Ba2SnS4 in P21/c | Boltzmann equation in r²SCAN | off-diagonal fraction κOD/κL at 300 K (BTE, r2SCAN): 42.82 % | lattice thermal conductivity anisotropy ratio κ_max/κ_min at 300 K (BTE, r2SCAN): 1.16 | lowest principal lattice thermal conductivity at 300 K from the phonon Boltzmann equation with r2SCAN force constants: 0.45 W/m-K | mean relative spectral width of the phonon modes at 300 K from Boltzmann transport theory at the r²SCAN level: 5.99 % | orientationally averaged κ_lat at 300 K from r2SCAN: 0.473 W/m-K
gallium bismuth arsenide (Ga4Bi3As) in I-42m, #121 | Boltzmann equation in r²SCAN+rVV10 | off-diagonal fraction κOD/κL at 300 K (BTE, r2SCAN): 1.00 % | mean relative spectral width of the phonon modes at 300 K from Boltzmann transport theory at the r²SCAN level: 1.00 %
calcium beryllium oxide (CaBeO2) in P3121, #152 | Boltzmann equation in r²SCAN | off-diagonal fraction κOD/κL at 300 K (BTE, r2SCAN): 5.07 % | lattice thermal conductivity anisotropy ratio κ_max/κ_min at 300 K (BTE, r2SCAN): 1.21 | lowest principal lattice thermal conductivity at 300 K from the phonon Boltzmann equation with r2SCAN force constants: 8.75 W/m-K | mean relative spectral width of the phonon modes at 300 K from Boltzmann transport theory at the r²SCAN level: 1.65 % | orientation-averaged phonon thermal conductivity at 300 K from r²SCAN Boltzmann transport calculations: 9.36 W/m-K | average lattice thermal conductivity at 300 K for a grain size of 20 nm (r2SCAN): 3.6 W/m-K
ordered Mg0.75Zn0.25Se in P-43m, #215 | Boltzmann equation in r²SCAN+rVV10 | off-diagonal fraction κOD/κL at 300 K (BTE, r2SCAN): 1.02 % | lattice thermal conductivity anisotropy ratio κ_max/κ_min at 300 K (BTE, r2SCAN): 1.00 | lowest principal lattice thermal conductivity at 300 K from the phonon Boltzmann equation with r2SCAN force constants: 15.57 W/m-K | mean relative spectral width of the phonon modes at 300 K from Boltzmann transport theory at the r²SCAN level: 0.72 % | direction-averaged lattice thermal conductivity κL at 300 K from dispersion-corrected r2SCAN: 15.57 W/m-K
barium indium gallium oxide (Ba2InGaO5) in Imma, #74 | Boltzmann equation in r²SCAN | off-diagonal fraction κOD/κL at 300 K (BTE, r2SCAN): 26.05 % | lattice thermal conductivity anisotropy ratio κ_max/κ_min at 300 K (BTE, r2SCAN): 1.88 | lowest principal lattice thermal conductivity at 300 K from the phonon Boltzmann equation with r2SCAN force constants: 1.29 W/m-K | mean relative spectral width of the phonon modes at 300 K from Boltzmann transport theory at the r²SCAN level: 5.70 % | orientationally averaged κ_lat at 300 K from r2SCAN: 1.74 W/m-K
xenotime-type ScPO4 | Boltzmann equation in r²SCAN | off-diagonal fraction κOD/κL at 300 K (BTE, r2SCAN): 3.77 % | lattice thermal conductivity anisotropy ratio κ_max/κ_min at 300 K (BTE, r2SCAN): 1.55 | lattice thermal conductivity along the least conductive direction at 300 K (r2SCAN): 14.4 W/m-K | mean relative spectral width of the phonon modes at 300 K from Boltzmann transport theory at the r²SCAN level: 1.09 % | orientation-averaged phonon thermal conductivity at 300 K from r²SCAN Boltzmann transport calculations: 17.03 W/m-K
Cu2BeSiS4 in I-42m, #121 | Boltzmann equation in r²SCAN | off-diagonal fraction κOD/κL at 300 K (BTE, r2SCAN): 1.70 % | lattice thermal conductivity anisotropy ratio κ_max/κ_min at 300 K (BTE, r2SCAN): 1.12 | lowest principal lattice thermal conductivity at 300 K from the phonon Boltzmann equation with r2SCAN force constants: 9.34 W/m-K | mean relative spectral width of the phonon modes at 300 K from Boltzmann transport theory at the r²SCAN level: 2.11 % | orientation-averaged phonon thermal conductivity at 300 K from r²SCAN Boltzmann transport calculations: 10.06 W/m-K | average lattice thermal conductivity at 300 K for a grain size of 20 nm (r2SCAN): 2.75 W/m-K
Sr3Si2As4 in C2/c, #15 | Boltzmann equation in r²SCAN | off-diagonal fraction κOD/κL at 300 K (BTE, r2SCAN): 6.41 % | lattice thermal conductivity anisotropy ratio κ_max/κ_min at 300 K (BTE, r2SCAN): 1.44 | lowest principal lattice thermal conductivity at 300 K from the phonon Boltzmann equation with r2SCAN force constants: 2.66 W/m-K | mean relative spectral width of the phonon modes at 300 K from Boltzmann transport theory at the r²SCAN level: 1.03 % | orientation-averaged phonon thermal conductivity at 300 K from r²SCAN Boltzmann transport calculations: 3.15 W/m-K | average lattice thermal conductivity at 300 K for a grain size of 50 nm (r2SCAN): 1.9 W/m-K